formula, method, Pt Hirshfeld charge (first reactant) [e], length of the reacting Si–Si bond in the second reactant [angstrom], Mayer bond order of the reactive silicon–silicon bond in reactant 2, second reactant's Hirshfeld charge on the reaction-site silicon atom [e]
oxidative addition reaction Pt(CH₃)₂(CO)₂ + Si₂H₆ → Pt(SiH₃)₂(CH₃)₂(CO)₂ in the gas phase, ωB97X-D3(BJ), 0.27, 2.33, 0.95, 0.2